{"compound": "otherwise H-terminated Si(001)-2×1", "system": "band of the Ge-H stretch of GeH bonded to Ge and two Si (2 modes per cell) at the reacting site after the step Cl* + H* → HCl(g) (with one atom from each of two neighbouring top atoms that aren't dimerised (GeH-Cl and GeH-H); each site atom also has an outer H), computational cell 2.4 nm² in area", "method": "PBEsol", "remark": "not checked against measurements; the product may have lower forms; rough, from few k-points", "IR intensity per cell summed over both in-plane directions [km/mol]": 76}
{"compound": "a-SiO2 (4.1 OH/nm²)", "system": "band of the O-H stretch of hydrogen-bonded OH bonded to Si (the lower in wavenumber of 2 such; one mode per cell), computational cell 1.5 nm² in area", "method": "PBEsol", "remark": "not checked against measurements; one small patch, and a learned potential made the glass; rough, from few k-points", "IR intensity per cell summed over both in-plane directions [km/mol]": 2700}
{"compound": "β-Si3N4(0001) with 6.0 NH2 and 6.0 NH per nm²", "system": "band of the symmetric N-H stretch of NH2 bonded to Hf and Si (one mode per cell) at the reacting site after the step N-H* + Hf(NEtMe)4 → N-Hf(NEtMe)3* + HNEtMe, 1.5 nm² cell", "method": "rev-vdW-DF2", "remark": "not checked against measurements; the product may have lower forms", "per-cell infrared absorption intensity for light polarized normal to the surface [km/mol]": 0.0}
{"compound": "clean Si0.25Ge0.75(001)-2×1", "system": "band of the antisymmetric Si-H stretch of SiH3 bonded to Si (one mode per cell) at the reacting site after the step Si2H6(g) → Si2H5* + H* (at the two atoms of one dimer (bare Si and bare Si)), computational cell 2.5 nm² in area", "method": "PBEsol", "remark": "not checked against measurements; the product may have lower forms", "per-cell infrared absorption intensity for light polarized normal to the surface [km/mol]": 25}
{"compound": "(2×1)-reconstructed Si0.5Ge0.5(100) surface with each dimer atom capped by a single H", "system": "band of the antisymmetric N-C stretch of CH3 bonded to N (mixed with the skeletal bend at Hf bonded to three N and Si; rock of CH3 bonded to N; 3 modes per cell) at the reacting site after the step Si-H* + Hf(NMe2)4 → Si-Hf(NMe2)3* + HNMe2, computational cell 1.2 nm² in area", "method": "PBEsol", "remark": "not checked against measurements; one random arrangement of the alloy; the product may have lower forms; rough, from few k-points", "IR intensity per cell summed over both in-plane directions [km/mol]": 100}